DFT results

Q: What does r²SCAN give for a neutral Nd vacancy (V(Nd)) in triclinic Nd7CO10 in P-1, triclinic (Nd-rich chemical potentials)?
A: The E_f is 6.49 eV.

Task: estimate the r²SCAN result for orthorhombic K3Gd(BO3)2 in Pnma, orthorhombic.
Answer: ΔHf -2.67 eV atom⁻¹